formula; case; functional; remark; result
disordered RuO2 layer on Ru(0001), with 3.8 OH per nm² (a model of ruthenium's native oxide); reaction RuCpEt(CO)2 → Ru(C5H5)(CO)2* + Et* (RuCpEt(CO)2 = dicarbonyl(cyclopentadienyl)(ethyl)ruthenium), 1.57 nm² cell; r2SCAN+rVV10; one patch of a glass that a learned potential made; Bader charge of the reacting C atom at the transition state -0.30 e
Ru(0001) (clean surface); "reaction Ru(EtCp)2 → C14H17Ru* + H* (by C-H scission; Ru(EtCp)2 = bis(ethylcyclopentadienyl)ruthenium) at a full inhibitor layer of imidazole (bound by imidazole → C3H3N2* + ½ H2; 4.4 per nm²), 1.57 nm² cell"; r2SCAN+rVV10; "not checked against measurements; the inhibitors move aside, over an unknown barrier"; reaction energy (from the separated reactants to the adsorbed products) 0.99 eV
chlorinated monoclinic HfO2(-111) surface with 2.3 terminal and 6.9 bridging Cl atoms per nm²; tetrakis(tert-butoxo)hafnium adsorbed, 1.31 nm² cell, gas at 10 Pa; transition-state theory on ωB97M-V//r2SCAN+rVV10; "not checked against measurements; includes the strain of a crowded layer"; log10 of the equilibrium fractional coverage by the intact molecule, ignoring reactions (250 °C) -5.1
amorphous Al2O3 with 7.2 OH/nm²; "MoCl5 adsorbed on a full inhibitor layer of octylphosphonic acid (bound by OctPO3H2 → OctPO3H2*; 4.5 per nm²), less one molecule per cell,, 1.11 nm² cell"; HSE06-D3(BJ)//r2SCAN+rVV10; "not checked against measurements; one patch of a glass that a learned potential made; the reference layer relaxed to a lower form; the slab has a lower form"; molecular adsorption energy (negative if bound) -1.11 eV
native oxide of tungsten, modeled as amorphous WO3 with 4.1 OH per nm²; "reaction [C4H9O3P]H* + HfCl4 → [C4H9O3P]HfCl3* + HCl at a full inhibitor layer of butylphosphonic acid (bound by BuPO3H2 + OH* → PC4H10O3* + H2O; 1.4 per nm²), less one molecule per cell,, 1.46 nm² cell, gas at 10 Pa"; transition-state theory on optB88-vdW//r2SCAN+rVV10; "not checked against measurements; one patch of a glass that a learned potential made; with estimated vibrations"; "Arrhenius activation energy of the reaction from the adsorbed state (250 °C) 0.28 eV; log10 of the rate constant of the reaction from the adsorbed state in s⁻¹ (250 °C) 10.5; log10 of the reverse rate constant in s⁻¹ (250 °C) 11.7; Arrhenius activation energy of desorption of the gaseous product (250 °C) 0.33 eV; log10 of the rate constant of desorption of the gaseous product in s⁻¹ (250 °C) 12.7; log10 of the reaction probability per collision (250 °C) 0.0"
clean TiN(100); "reaction [C4H10O3Si]H* + RuO4 → [C4H10O3Si]ORuO2(OH)* at a full inhibitor layer of butyltrihydroxysilane (bound by Si(nBu)(OH)3 → SiC4H11O3* + ½ H2; 5.6 per nm²), 1.78 nm² cell"; r2SCAN+rVV10; not checked against measurements; "transition-state energy (relative to the separated reactants) 0.61 eV; activation barrier (from the adsorbed state) 1.24 eV; reaction energy (from the separated reactants to the adsorbed products) -1.60 eV"
Mo(110), with half a layer of O in threefold hollows (2×1); "tricarbonyl(trimethylenemethane)ruthenium adsorbed on a full inhibitor layer of butanethiol (bound by BuSH → C4H9S* + ½ H2; 5.0 per nm²), 1.82 nm² cell, gas at 10 Pa"; transition-state theory on optB88-vdW//r2SCAN+rVV10; "not checked against measurements; with estimated vibrations"; log10 of the equilibrium fractional coverage by the intact molecule, ignoring reactions (250 °C) -7.4
Cu(111) (clean surface); "reaction [C6H5N]H* + HfCp(OMe)3 → [C6H5N]Hf(C5H5)(OMe)2* + MeOH (HfCp(OMe)3 = (cyclopentadienyl)trimethoxohafnium) at a full inhibitor layer of aniline (bound by aniline → C6H6N* + ½ H2; 5.4 per nm²), less one molecule per cell,, 1.48 nm² cell, gas at 10 Pa"; transition-state theory on optB88-vdW//r2SCAN+rVV10; "not checked against measurements; with estimated vibrations"; log10 of the rate constant of the reaction from the adsorbed state in s⁻¹ (250 °C) -15.8
W(110) (clean surface); "tetrakis(dimethylamido)hafnium adsorbed on a full inhibitor layer of butylsilane (bound by SiH3(nBu) → SiC4H11* + ½ H2; 4.7 per nm²), less one molecule per cell,, 1.48 nm² cell"; rev-vdW-DF2//r2SCAN+rVV10; "not checked against measurements; the reference layer relaxed to a lower form"; molecular adsorption energy (negative if bound) -0.73 eV
amorphous MoO3 with 4.1 × 10¹⁴ OH/cm² (model of Mo native oxide); "MoCl5 adsorbed on a full inhibitor layer of (dimethylamino)trimethylsilane (bound by SiMe3(NMe2) + H* → SiC3H9* + C2H7N; 2.7 per nm²), less one molecule per cell,, 1.46 nm² cell"; transition-state theory on r2SCAN+rVV10; "not checked against measurements; one patch of a glass that a learned potential made; with estimated vibrations"; "Arrhenius activation energy of molecular desorption (400 °C) 1.05 eV; log10 of the prefactor of molecular desorption in s⁻¹ (400 °C) 17.4; log10 of the rate constant of molecular desorption in s⁻¹ (250 °C) 7.3; log10 of the rate constant of molecular desorption in s⁻¹ (400 °C) 9.5; log10 of the rate constant of molecular desorption in s⁻¹ (550 °C) 11.0"
Cl-capped silicon (100)-(2×1) surface, one Cl on each atom of the dimers; "reaction Hf(NEtMe)4 → Hf(NEtMe)3* + NEtMe* (opening one of the surface's Si-Si bonds; Hf(NEtMe)4 = tetrakis(ethylmethylamido)hafnium), 1.18 nm² cell"; HSE06-D3(BJ)//r2SCAN+rVV10; not checked against measurements; reaction energy (from the separated reactants to the adsorbed products) 1.33 eV
Co(0001) (clean surface); "reaction [C4H7O]* + MoCl5 → Cl* + [C4H7O]MoCl4* at a full inhibitor layer of butanal (bound by butanal → C4H7O* + ½ H2; 6.1 per nm²), less one molecule per cell,, 1.47 nm² cell, gas at 10 Pa"; transition-state theory on rev-vdW-DF2//r2SCAN+rVV10; "not checked against measurements; from a constrained structure, not a true saddle; the adsorbed precursor is ionized, so this holds only at about one per cell; the reference layer relaxed to a lower form; the top may be a constrained point on the way into the layer; with estimated vibrations"; log10 of the rate constant of the reaction from the adsorbed state in s⁻¹ (400 °C) 3.6